The complex formed by a scandium atom occupying a silicon lattice site and a phosphorus atom occupying a silicon lattice site in 4H-SiC (4H polytype, charge 0, on the Si site with 4 C at 1.88 to 1.89 Å, atom: P with 4 C at 1.75 to 1.83 Å, part of the defect) was studied in r²SCAN ΔSCF (remark: such values missed their lab check, which had only other elements), where its ΔE_B(P 2p) relative to P_Si (q = +1) equals -0.52 eV, its initial-state P 2p binding-energy shift with respect to the P_Si defect with charge +1 equals -0.54 eV and its core-hole screening contribution to the P 2p binding-energy shift with respect to substitutional P_Si with charge +1 equals 0.02 eV.